1. Sb1 Si2 Te1 Zr2 in P4/nmm: r2SCAN mean surface energy of the equilibrium shape 0.69 J/m², share of the equilibrium shape on its main form of face 55 %, flatness of the equilibrium shape 2.81, elongation of the equilibrium shape 1, sphericity of the equilibrium shape 0.77, formation energy of a 5 nm particle -0.589 eV per atom
2. inverse spinel diiron nickel tetraoxide in Imma: r2SCAN net moment 0.29 μB per atom [expt.: NiFe2O4 (inverse spinel, Fd-3m): saturation moment per atom 0.329 μB (extrapolated to 0 K)]
3. As4 C6 Hf9 in P-3m1: PBEsol density 11.75 g/cm³, energy above competing phases 65 meV/atom, states at Fermi level 0.39 per eV per atom
4. Ba1 O5 Si1 Sr2 in I4/mcm: HSE06 net moment 0.00 μB per atom